DFT results

* HfVI6 [P-31m]: r2SCAN+U+rVV10 bulk modulus 13 GPa
* SmCuCd [P-62m]: r2SCAN meta-GGA bulk modulus 74 GPa
* Sr2MgAu4Ga3 [P-4m2]: r2SCAN meta-GGA bulk modulus 72 GPa
* Y4AgSe2S [P2/m]: r2SCAN meta-GGA bulk modulus 76 GPa